DFT results

With PBE0, we obtain for the H-F pair (H_i–F_O) in zircon (ZrSiO4) a binding energy (positive if they attract) (F_O(+1) + H_i(+1) → F_O–H_i(+2)) of -0.23 eV, a binding energy (positive if they attract) (F_O(+1) + H_i(-1) → F_O–H_i(0)) of 1.31 eV and a binding energy (positive if they attract) (F_O(0) + H_i(-1) → F_O–H_i(-1)) of 1.09 eV.

With HSE, we obtain for the O-C pair (O_i–C_Si) in α-quartz SiO2 (remark: C_Si–O_i(-2) is lower with its parts further apart) a binding energy (positive if they attract) (C_Si(0) + O_i(-2) → C_Si–O_i(-2)) of 0.24 eV.

Calculations on the Mg-F pair (Mg_Al–F_O) in alpha-Al2O3 (R-3c) with r²SCAN yield a binding energy (positive if they attract) (F_O(+1) + Mg_Al(-1) → F_O–Mg_Al(0)) of 0.79 eV and a binding energy (positive if they attract) (F_O(-1) + Mg_Al(-1) → F_O–Mg_Al(-2)) of -0.10 eV.

With HSE, we obtain for C on As's site next to interstitial H in cubic BAs (F-43m) a binding energy (positive if they attract) (C_As(-1) + H_i(+1) → C_As–H_i(0)) of 1.93 eV and a binding energy (positive if they attract) (C_As(-1) + H_i(0) → C_As–H_i(-1)) of 1.37 eV.